First-principles data

Task: estimate the transition-state theory on ωB97M-V//r²SCAN+rVV10 result for MoO2Br2 adsorbed on a full inhibitor layer of (dimethylamino)trimethylsilane (bound by SiMe3(NMe2) + H* → SiC3H9* + C2H7N; 2.8 per nm²), less one molecule per cell, on amorphous SiO2 film surface with an areal OH density of 4.1/nm² (1.45 nm² periodic slab model) (remark: not checked against measurements; one patch of a glass that a learned potential made; the slab has a lower form; with estimated vibrations).
Answer: log10 of the molecular desorption rate constant in s⁻¹ at 250 °C 12.8